Computed values

In3Sn (Pm-3m) by GGA-PBEsol (remark: doubtful) => density of electronic states g(E) within roughly 0.2 eV on either side of the Fermi level 0.424 states/eV per atom, average Fermi velocity 11.22 10⁵ m/s
SiSn (R-3m), uniaxially strained by +0.5% along [0001] by MACE-MPA-0 (machine-learned potential) => elastic strain energy 0.176 meV atom⁻¹, stress along the uniaxial loading direction (positive for tension) 0.415 GPa
Nb3Co2Cu (P-3m1), -1% uniaxial strain along [11-20] by HSE => atomic volume 14 Å3/atom
Zr2ZnN (R3m) by GGA-PBEsol => bulk modulus B_0 134 GPa
ScHf2Cu3 (P4/mmm) by HISS => density of electronic states g(E) within roughly 0.2 eV on either side of the Fermi level 0.765 states/eV per atom
Ag2BaSi2 (I4/mmm) by r²SCAN => atomic volume 22 Å3/atom
Lu4O (Pm-3m) by DFT-LDA (remark: doubtful) => density of electronic states g(E) within roughly 0.2 eV on either side of the Fermi level 0.979 states/eV per atom
CuAl2S3Br (Cm) by r²SCAN (remark: doubtful) => hole conductivity effective mass (directional harmonic mean) 1.573 m₀